At the r2SCAN+D3(BJ)-ATM level, the (100) surface plane of CsKPdH4 [I-4m2, no. 119] (film 9.1 angstroms in thickness) shows a valence band maximum below the vacuum level of 4.5 eV.

According to DFT-HSE06, the (001) surface plane of K2IrCl2Br4 [C2/m, no. 12] (film 5.8 angstroms in thickness) has a valence band maximum below the vacuum level of 6.8 eV.

According to LAK, a two-dimensional structure of Cu2MoSe4 [P-42m, no. 111] (1 layer thick) has a valence band maximum below the vacuum level of 5.4 eV.

At the DFT-HSE06 level, vanadium replacing Ti in a sheet of TiS2I2 (1 out of 8) shows a valence band maximum below the vacuum level of 6.4 eV.